tetragonal Au$_{2}$BaInZn (space group No. 119); DFT (r2SCAN); optical reflectivity R at 450 nm: 58 %; optical reflectivity R at 550 nm: 67 %; optical reflectivity R at 633 nm: 64 %; optical reflectivity R at 650 nm: 63 %
hexagonal CaGa$_{4}$Y (space group No. 191); DFT (r2SCAN); optical reflectivity R at 450 nm: 40 %; optical reflectivity R at 550 nm: 47 %; optical reflectivity R at 633 nm: 47 %; optical reflectivity R at 650 nm: 47 %
monoclinic As$_{2}$Se$_{3}$SnY$_{6}$ (space group No. 12); r2SCAN+rVV10; optical reflectivity R at 450 nm: 30 %; optical reflectivity R at 550 nm: 28 %; optical reflectivity R at 633 nm: 30 %; optical reflectivity R at 650 nm: 30 %
ZrNiPt2 (space group P4/mmm); DFT (r2SCAN); optical reflectivity R at 450 nm: 62 %; optical reflectivity R at 550 nm: 57 %; optical reflectivity R at 633 nm: 59 %; optical reflectivity R at 650 nm: 59 %
orthorhombic GaPdSrZn$_{2}$ (space group No. 44); DFT (r2SCAN); optical reflectivity R at 450 nm: 60 %; optical reflectivity R at 550 nm: 69 %; optical reflectivity R at 633 nm: 72 %; optical reflectivity R at 650 nm: 71 %
monoclinic LaMg$_{3}$Zn$_{2}$ (space group No. 12); DFT (r2SCAN); optical reflectivity R at 450 nm: 58 %; optical reflectivity R at 550 nm: 65 %; optical reflectivity R at 633 nm: 63 %; optical reflectivity R at 650 nm: 62 %
monoclinic P$_{2}$Pd$_{5}$ (space group No. 15); DFT (r2SCAN); optical reflectivity R at 450 nm: 41 %; optical reflectivity R at 550 nm: 51 %; optical reflectivity R at 633 nm: 55 %; optical reflectivity R at 650 nm: 55 %
orthorhombic La$_{3}$Ni$_{8}$Zn$_{3}$ (space group No. 71); DFT (r2SCAN); optical reflectivity R at 450 nm: 53 %; optical reflectivity R at 550 nm: 56 %; optical reflectivity R at 633 nm: 58 %; optical reflectivity R at 650 nm: 58 %
monoclinic Au$_{11}$BaGe (space group No. 12); DFT (r2SCAN); optical reflectivity R at 450 nm: 50 %; optical reflectivity R at 550 nm: 62 %; optical reflectivity R at 633 nm: 67 %; optical reflectivity R at 650 nm: 67 %
rhombohedral Cu$_{2}$GaIrSc$_{4}$ (space group No. 166); DFT (r2SCAN); optical reflectivity R at 450 nm: 41 %; optical reflectivity R at 550 nm: 42 %; optical reflectivity R at 633 nm: 45 %; optical reflectivity R at 650 nm: 46 %
rhombohedral CN$_{3}$Sc$_{8}$ (space group No. 166); DFT (r2SCAN); optical reflectivity R at 450 nm: 23 %; optical reflectivity R at 550 nm: 35 %; optical reflectivity R at 633 nm: 45 %; optical reflectivity R at 650 nm: 47 %
monoclinic BeCSiTh$_{2}$ (space group No. 11); DFT (r2SCAN); optical reflectivity R at 450 nm: 40 %; optical reflectivity R at 550 nm: 43 %; optical reflectivity R at 633 nm: 49 %; optical reflectivity R at 650 nm: 49 %
α-HgNa; DFT (r2SCAN); optical reflectivity R at 450 nm: 29 %; optical reflectivity R at 550 nm: 69 %; optical reflectivity R at 633 nm: 82 %; optical reflectivity R at 650 nm: 83 %
orthorhombic Ga$_{3}$PtSr$_{2}$ (space group No. 25); DFT (r2SCAN); optical reflectivity R at 450 nm: 43 %; optical reflectivity R at 550 nm: 52 %; optical reflectivity R at 633 nm: 59 %; optical reflectivity R at 650 nm: 59 %
orthorhombic CaInMg (space group No. 62); DFT (r2SCAN); optical reflectivity R at 450 nm: 59 %; optical reflectivity R at 550 nm: 63 %; optical reflectivity R at 633 nm: 65 %; optical reflectivity R at 650 nm: 64 %
tetragonal AgNScZr$_{2}$ (space group No. 123); DFT (r2SCAN); optical reflectivity R at 450 nm: 55 %; optical reflectivity R at 550 nm: 50 %; optical reflectivity R at 633 nm: 46 %; optical reflectivity R at 650 nm: 47 %